1. GdMg3 (Fm-3m): r2SCAN meta-GGA 5d orbital population per Gd atom (occupied states) 3.3, occupied Gd 5d band center relative to the Fermi level -1.47 eV, 4f orbital population per Gd atom (occupied states) 7.0, occupied Gd 4f band center relative to the Fermi level -5.82 eV
2. BaPd6In12 (R-3m): r2SCAN meta-GGA 5p orbital population per In atom (occupied states) 2.0, occupied In 5p band center relative to the Fermi level -3.44 eV
3. Co3CuAl4 (P4/mmm): r2SCAN meta-GGA 3d orbital population per Co atom (occupied states) 8.1, occupied Co 3d band center relative to the Fermi level -1.99 eV, 3d orbital population per Cu atom (occupied states) 9.7, occupied Cu 3d band center relative to the Fermi level -4.12 eV, 3p orbital population per Al atom (occupied states) 2.4, occupied Al 3p band center relative to the Fermi level -4.44 eV
4. Al2Co9Ta (P4/mmm): r2SCAN meta-GGA 5d orbital population per Ta atom (occupied states) 4.1, occupied Ta 5d band center relative to the Fermi level -3.48 eV, 3d orbital population per Co atom (occupied states) 7.8, occupied Co 3d band center relative to the Fermi level -2.89 eV, 3p orbital population per Al atom (occupied states) 2.7, occupied Al 3p band center relative to the Fermi level -4.31 eV
5. BeGeLi2Se4 (I-4): r2SCAN meta-GGA 4s orbital population per Ge atom (occupied states) 1.3, Ge 4s-band center vs. VBM (occupied states) -9.03 eV, 4p orbital population per Ge atom (occupied states) 2.2, 4p orbital population per Se atom (occupied states) 4.6, Se 4p-band center vs. VBM (occupied states) -1.93 eV
6. Gd4Li4Rb2S9 (C2/m): r2SCAN meta-GGA 4p orbital population per Rb atom (occupied states) 6.0, Rb 4p-band center vs. VBM (occupied states) -9.82 eV, 5d orbital population per Gd atom (occupied states) 1.8, 4f orbital population per Gd atom (occupied states) 7.1, Gd 4f-band center vs. VBM (occupied states) -3.88 eV, 3p orbital population per S atom (occupied states) 5.0
7. Y3Hf3CoTe2 (P-62m): r2SCAN meta-GGA 5s orbital population per Te atom (occupied states) 1.6, occupied Te 5s band center relative to the Fermi level -12.82 eV, 5p orbital population per Te atom (occupied states) 4.4, occupied Te 5p band center relative to the Fermi level -4.63 eV
8. Au3CuZn4 (R-3m): r2SCAN meta-GGA 3d orbital population per Cu atom (occupied states) 9.8, occupied Cu 3d band center relative to the Fermi level -3.13 eV, 5d orbital population per Au atom (occupied states) 9.8, occupied Au 5d band center relative to the Fermi level -5.30 eV, 3d orbital population per Zn atom (occupied states) 10, occupied Zn 3d band center relative to the Fermi level -7.91 eV
9. LaScY6 (P4/mmm): r2SCAN meta-GGA 5d orbital population per La atom (occupied states) 2.6, occupied La 5d band center relative to the Fermi level -0.98 eV, 4f orbital population per La atom (occupied states) 0.1, occupied La 4f band center relative to the Fermi level -0.55 eV, 4d orbital population per Y atom (occupied states) 2.0, occupied Y 4d band center relative to the Fermi level -0.90 eV
10. Br6InKPb2 (R3): r²SCAN+rVV10 3p orbital population per K atom (occupied states) 6.0, K 3p-band center vs. VBM (occupied states) -12.84 eV, 6s orbital population per Pb atom (occupied states) 2.0, Pb 6s-band center vs. VBM (occupied states) -6.89 eV, 6p orbital population per Pb atom (occupied states) 1.4, 5s orbital population per In atom (occupied states) 2.0
11. Ag2CeTe4Tl2 (C2/m): r²SCAN+rVV10 4f orbital population per Ce atom (occupied states) 1.1, Ce 4f-band center vs. VBM (occupied states) -0.83 eV, 5s orbital population per Te atom (occupied states) 1.7, Te 5s-band center vs. VBM (occupied states) -10.80 eV, 5p orbital population per Te atom (occupied states) 4.4, Te 5p-band center vs. VBM (occupied states) -2.17 eV
12. C12H20N2O6 (P-1): r²SCAN+rVV10 2p orbital population per C atom (occupied states) 2.6, C 2p-band center vs. VBM (occupied states) -4.55 eV, 1s orbital population per H atom (occupied states) 0.6, H 1s-band center vs. VBM (occupied states) -4.94 eV, 2p orbital population per O atom (occupied states) 4.7, O 2p-band center vs. VBM (occupied states) -3.27 eV
13. Sr4Ti4O11 (Pmm2): r²SCAN+U 3d orbital population per Ti atom (occupied states) 2.1, occupied Ti 3d band center relative to the Fermi level -5.57 eV, 2p orbital population per O atom (occupied states) 5.1, occupied O 2p band center relative to the Fermi level -5.28 eV
14. AlGa3N4 (Pm): r2SCAN meta-GGA 4s orbital population per Ga atom (occupied states) 0.7, Ga 4s-band center vs. VBM (occupied states) -7.17 eV, 4p orbital population per Ga atom (occupied states) 1.0, Ga 4p-band center vs. VBM (occupied states) -3.24 eV, 3p orbital population per Al atom (occupied states) 0.8, Al 3p-band center vs. VBM (occupied states) -3.30 eV
15. TiTaSnC (P-6m2): r2SCAN meta-GGA 5p orbital population per Sn atom (occupied states) 2.8, occupied Sn 5p band center relative to the Fermi level -4.03 eV, 2p orbital population per C atom (occupied states) 3.3, occupied C 2p band center relative to the Fermi level -4.53 eV
16. CFLa2 (R-3m): r2SCAN meta-GGA 2p orbital population per F atom (occupied states) 5.5, occupied F 2p band center relative to the Fermi level -7.82 eV
17. Au6In2Sb (P-3m1): r2SCAN meta-GGA 5s orbital population per Sb atom (occupied states) 1.8, occupied Sb 5s band center relative to the Fermi level -9.48 eV, 5p orbital population per Sb atom (occupied states) 3.3, occupied Sb 5p band center relative to the Fermi level -4.17 eV
18. Li6O4Zn (P4_2/nmc): r2SCAN meta-GGA 3d orbital population per Zn atom (occupied states) 10, Zn 3d-band center vs. VBM (occupied states) -4.30 eV, 2p orbital population per O atom (occupied states) 5.5, O 2p-band center vs. VBM (occupied states) -1.60 eV
19. Ba2Bi2In (P4/mbm): r²SCAN+rVV10 5p orbital population per Ba atom (occupied states) 6.0, occupied Ba 5p band center relative to the Fermi level -14.29 eV, 5s orbital population per In atom (occupied states) 1.7, occupied In 5s band center relative to the Fermi level -4.85 eV, 5p orbital population per In atom (occupied states) 2.1, occupied In 5p band center relative to the Fermi level -1.80 eV
20. Cs3Ag2PdCl9 (P-3m1): r²SCAN+rVV10 3p orbital population per Cl atom (occupied states) 5.5, occupied Cl 3p band center relative to the Fermi level -2.52 eV
21. Ni2SbSe2 (P6_3/mmc): r²SCAN+rVV10 3d orbital population per Ni atom (occupied states) 8.8, occupied Ni 3d band center relative to the Fermi level -2.19 eV, 5s orbital population per Sb atom (occupied states) 1.7, occupied Sb 5s band center relative to the Fermi level -10.02 eV, 5p orbital population per Sb atom (occupied states) 3.3, occupied Sb 5p band center relative to the Fermi level -4.34 eV
22. As4Pd4Ti2Zr (Pm): r2SCAN meta-GGA 4d orbital population per Zr atom (occupied states) 3.1, occupied Zr 4d band center relative to the Fermi level -2.99 eV, 3d orbital population per Ti atom (occupied states) 2.8, occupied Ti 3d band center relative to the Fermi level -2.17 eV, 4d orbital population per Pd atom (occupied states) 9.2, occupied Pd 4d band center relative to the Fermi level -3.74 eV
23. BiCu5Y12 (Immm): r2SCAN meta-GGA 6p orbital population per Bi atom (occupied states) 3.9, occupied Bi 6p band center relative to the Fermi level -3.10 eV
24. Y5Rh4Sn (P4/mmm): r2SCAN meta-GGA 4d orbital population per Y atom (occupied states) 2.0, occupied Y 4d band center relative to the Fermi level -2.50 eV, 4d orbital population per Rh atom (occupied states) 8.4, occupied Rh 4d band center relative to the Fermi level -2.51 eV, 5s orbital population per Sn atom (occupied states) 1.4, occupied Sn 5s band center relative to the Fermi level -7.41 eV